DFT results

## Mg4Cu2SnGe (P-6m2)
LDA results
calculated E_gap: 0.00 eV

## BiAsTe3 (P21/m, no. 11)
PBE0-1/3 results
remark: doubtful: the k-mesh, or the interpolation on it, may be too coarse
calculated E_gap: 1.58 eV